Calculated properties

r²SCAN run on LaPdTl [P-62m] finished: L* = 77, redness (a*) = 1, b* coordinate in CIELAB colour space = 9, C*ab = 9
r²SCAN with spin–orbit coupling run on Ca(SH)Br [P6_3mc] finished: spin-splitting energy ΔE (VB) = 0.00 meV, spin-orbit-induced spin splitting in the conduction band = 0.00 meV